Calculations on a (101) slab of MnNi7As2 [I4/mmm, No. 139] with r²SCAN yield a work function of 4.48 eV.
Calculations on a (110) slab of B2 MnNi [Pm-3m, No. 221] with r²SCAN yield a work function of 4.59 eV.
With r²SCAN, we obtain for a (10-12) slab of YAl2Si2 [P-3m1, No. 164] a work function of 4.27 eV.
Calculations on a (0001) slab of Lu5Ga3 [P63/mcm, No. 193] with r²SCAN yield a work function of 3.11 eV.
With r²SCAN, we obtain for a (001) slab of Zr2Nb2C3 [C2/m, No. 12] a work function of 3.58 eV.
Calculations on a (10-11) slab of Sc2Fe3Si [P63/mmc, No. 194] with r²SCAN yield a work function of 3.30 eV.
With r²SCAN, we obtain for a (51-1) slab of eta2-CuAl a work function of 4.67 eV.
Calculations on a (021) slab of Y2Ni3Si5 [Ibam, No. 72] (spin polarisation off) with r²SCAN yield a work function of 4.23 eV.
With r²SCAN, we obtain for a (112) slab of Ta4Mo3Fe [Pmmm, No. 47] a work function of 4.66 eV.
With r²SCAN, we obtain for a (110) slab of cubic BaMoO3 a work function of 3.72 eV.
With r²SCAN, we obtain for a (017) slab of La3Ga8 [Immm, No. 71] a work function of 3.79 eV.
Calculations on the (110) surface of PrFe4B4 [P42/n] with r²SCAN yield a work function of 2.47 eV.